DFT results

Formula  Space group  Case  Theory  Work function φ [eV]
cubic YSn<sub>3</sub> (111) surface  No. 221  film thickness 5.3 Å  DFT (r2SCAN)  3.86